Calculated properties

| compound | case | functional | remark | ¹⁷O A_iso [MHz] | ¹⁷O anisotropic HFCC A_aniso (A∥ = A_iso + 2A_aniso) [MHz] | net unpaired spin inside the atomic Voronoi polyhedron [electrons] |
|---|---|---|---|---|---|---|
| ferroelectric orthorhombic HfO2 | Sc at the Hf position, charge 0, spin 1/2, about C1 symmetry, nucleus: O with 2 Hf at 2.02 to 2.11 Å and 1 Sc at 2.16 Å, 2.68 Å from the atom with the most spin | PBEsol on HSE06 geometries | a lower, rearranged state exists; the electron may be partly the host's own | -4.50 | -13.4 | 0.086 |